First-principles data

compound & space group & system & method & remark & result \\
\hline
1T-titanium(IV) selenide & - & two-dimensional crystal, 3-layer & optB88-vdW & - & density of electronic states g(E) within roughly 0.2 eV on either side of the Fermi level 0.264 states/eV per atom \\
Ce2O3 & P-3m1 & - & r2SCAN & - & density of electronic states g(E) within roughly 0.2 eV on either side of the Fermi level 1.866 states/eV per atom; near-E$_{F}$ spin polarization 97.24 %; maximum local spin moment 0.823 μB \\
InGaBi2 & R-3m & (11-20) surface, 4.3 Å film & WC & doubtful & density of electronic states g(E) within roughly 0.2 eV on either side of the Fermi level 0.540 states/eV per atom \\
cubic dititanium carbide & - & (0 0 1) surface, t$_{film}$ = 6.5 Å & r2SCAN & - & density of electronic states g(E) within roughly 0.2 eV on either side of the Fermi level 0.742 states/eV per atom \\